formula  symmetry  system  theory  remark  calculated bandgap [eV]  measured
Sc2GaAlN4  C2/m  -  HISS  -  2.96  -
Bi2 S1 Se2(010)  Pnma, orthorhombic  slab thickness = 8.1 Å  HSE  -  2.25  -
Al3 Pt1 Ru2  Cmmm, orthorhombic  -  PBEsol+DMFT  -  0.00  -
Y3Ag2Al  C2/m  -  HISS  -  0.00  -
Mo4 Nb3 W4  -  (100) slab, with a thickness of about 14 Å, orientation given in the ordered crystal's own axes  HSE  -  0.00  -
ordered InAs0.4Sb0.6(010)  Imm2, orthorhombic  slab thickness = 11.2 Å  HISS  -  1.16  bulk InAs0.4Sb0.6 (alloy, F-43m): optical gap 0.1 eV (298 K, approximate composition of gap minimum; may be raised by Moss-Burstein shift, optical absorption)
Rh1 Ru1 Ti1 Zn1(110)  P4mm, tetragonal  slab thickness = 8.6 Å  r²SCAN  -  0.00  -
Pb3 S2 Se3 Sn2(11-20)  R3m, rhombohedral  slab thickness = 8.4 Å  LDA  doubtful: the cells may differ in a second way, such as a distortion that only some of them made, so their differences needn't come from the stated change  0.93  -
B1 Mg2 Pd2 Pt4(101)  I4/mmm, tetragonal  slab thickness = 4.6 Å  HSE  -  0.00  -
Fe1 Ga2 Y8(110)  C2/m, monoclinic  slab thickness = 14.3 Å  HSEsol  -  0.00  -
Ca1 La4 Y1  P4/mmm, tetragonal  -  HSEsol  -  0.00  -
Ba1 Rh2 Sb1(11-20)  R-3m, rhombohedral  slab thickness = 9.0 Å  v2-sregTM  -  0.00  -
BaAg2In2  P4/nmm  (100) surface, 7.2 Å film  HSE  -  0.00  -
Pd1 Ta4  Fmmm, orthorhombic  -  OFR2  -  0.00  -
Ru1 Ta1 V2(110)  F-43m, cubic  slab thickness = 4.3 Å  r²SCAN+SOC  -  0.00  -
Br2 Cl4 Cs2 Zr1(110)  C2/m, monoclinic  slab thickness = 12.7 Å  LDA  -  3.18  -